First-principles data

Compound & Space group & Case & Theory & Average DOS within approximately ±0.4 eV of the Fermi level [states/eV per atom] \\
\hline
Hf3ZrP4 & P3m1 & neutral Zr vacancy, 32-atom cell & vdW-DF-cx & 0.340 \\